First-principles data

At the DFT-PBEsol level, IrSbP (space group P21/c) (+1.6% biaxial strain in the (001) plane, other dimensions held) shows a calculated band-gap energy of 0.83 eV.